DFT results

formula; case; functional; remark; result
decomposition of adsorbed Al(CH₃CH(CH₂)CH₃)F to surface-bound Al(CH₃CH(CH₂)CH₃) and an adsorbed fluorine atom on the Al/Ir-terminated (110) surface of IrAl; -; RPBE//rev-vdW-DF2; this method puts whole depositions too far uphill; ΔE_rxn (species adsorbed separately) 0.65 eV
adsorbate reaction BI* + H* ⟶ HI* + B* on the (110) surface of molybdenum; -; RPBE//rev-vdW-DF2; not checked against measurements; ΔE_rxn (species adsorbed separately) 1.52 eV
a-SiO₂ (4.1 OH/nm²); "reaction [C4H9O3P]H* + Ru(EtCp)(dmpd) → [C4H9O3P]Ru(EtCp)* + Hdmpd (Ru(EtCp)(dmpd) = (2,4-dimethylpentadienyl)(ethylcyclopentadienyl)ruthenium) at a full inhibitor layer of butylphosphonic acid (bound by BuPO3H2 + OH* → PC4H10O3* + H2O; 3.4 per nm²), less one molecule per cell,, surface cell area 1.45 nm²"; optB88-vdW//r2SCAN+rVV10; "not checked against measurements; one patch of a glass that a learned potential made; the slab has a lower form"; "reaction energy with the products still adsorbed, referenced to the separated reactants -1.61 eV; reaction energy including product desorption, relative to the separated reactants 0.41 eV"
amorphous Si₃N₄ with 4.3 NH₂ and 4.3 NH per 100 Å² of surface; "reaction [C5H8O2]H* + RuO4 → [C5H8O2]ORuO2(OH)* at a full inhibitor layer of pivalic acid (bound by tBuCOOH + NH2* → C5H9O2* + NH3; 3.4 per nm²), surface cell area 1.16 nm²"; optB88-vdW//r2SCAN+rVV10; "not checked against measurements; its edge-sharing tetrahedra may be unusually reactive; one patch of a glass that a learned potential made; the slab has a lower form"; reaction energy with the products still adsorbed, referenced to the separated reactants -0.84 eV
reaction SiClI* → SiI* + Cl* on Si-terminated ZrSi2(021) (axes c < a < b); -; optB88-vdW//rev-vdW-DF2; not checked against measurements; ΔE_rxn (species adsorbed separately) -0.81 eV
SiH₂F* → SiHF* + H* on the Si-terminated (101̄1) surface of hexagonal MoSi₂; -; RPBE//rev-vdW-DF2; "not checked against measurements; the surface itself rearranges; a pose with a barely broken bond is lower"; ΔE_rxn (species adsorbed separately) -0.64 eV
clean tungsten (110) surface; "reaction HfCl4 → HfCl3* + Cl* at a full inhibitor layer of hexanethiol (bound by HexSH → C6H13S* + ½ H2; 6.1 per nm²), less one molecule per cell,, surface cell area 1.48 nm²"; rev-vdW-DF2//r2SCAN+rVV10; "not checked against measurements; the inhibitors move aside, over an unknown barrier; the reference layer relaxed to a lower form"; reaction energy with the products still adsorbed, referenced to the separated reactants -0.51 eV
CH₃CHOH(a) → CH₃CHO(a) + H(a) on the Co(0001) facet; -; optB88-vdW//rev-vdW-DF2; not checked against measurements; ΔE_rxn (species adsorbed separately) -0.65 eV
dissociation of adsorbed NH₂ into adsorbed NH and an adsorbed H atom on Si-terminated IrSi(011) (axes b < a < c); -; r2SCAN+rVV10//rev-vdW-DF2; not checked against measurements; ΔE_rxn (species adsorbed separately) 0.96 eV
surface step CCHCH₂CHC* + O* → CCHCHCHC* + OH* on the (111) face of iridium; -; r2SCAN+rVV10//rev-vdW-DF2; not checked against measurements; ΔE_rxn (species adsorbed separately) 0.42 eV
carbon-depositing step CHC* → CH* + C* on the (111) face of nickel; -; RPBE//rev-vdW-DF2; not checked against measurements; ΔE_rxn (species adsorbed separately) 0.50 eV
surface step RhCl(CO)₂* + O* → RhCl(CO)* + CO₂* on the (111) face of rhodium; -; RPBE//rev-vdW-DF2; this method puts whole depositions too far uphill; ΔE_rxn (species adsorbed separately) -0.08 eV
cyclo[C(CCH₂)CHCH(O)CHCH]* + O* → cyclo[C(CCH)CHCH(O)CHCH]* + OH* on Ru(101̄1); -; optB88-vdW//rev-vdW-DF2; not checked against measurements; ΔE_rxn (species adsorbed separately) 0.27 eV
the reaction cyclo[CH2CH2CH2CH2CH2CH2CHCH]* → cyclo[CH2CH2CH2CHCH2CH2CHCH]* + H* on Al-terminated θ-CuAl2(001); -; rev-vdW-DF2; not checked against measurements; ΔE_rxn (species adsorbed separately) 0.52 eV
Cu native-oxide surrogate, Cu₂O(100) with 5.6 bridging OH per square nanometer; "reaction O-[C3H9Si]* + HfCl4 → O-HfCl3* + [C3H9Si]Cl at a full inhibitor layer of (dimethylamino)trimethylsilane (bound by SiMe3(NMe2) + H* → SiC3H9* + C2H7N; 2.8 per nm²), surface cell area 1.43 nm²"; HSE06-D3(BJ)//r2SCAN+rVV10; "not checked against measurements; other bonds change too"; "reaction energy with the products still adsorbed, referenced to the separated reactants 1.20 eV; reaction energy including product desorption, relative to the separated reactants -0.44 eV"
the reaction Co(CH2CHCH2)(CO)* → Co(CO)* + CH2CHCH2* on Al/Co-terminated CoAl(110); -; RPBE//rev-vdW-DF2; this method puts whole depositions too far uphill; ΔE_rxn (species adsorbed separately) -0.22 eV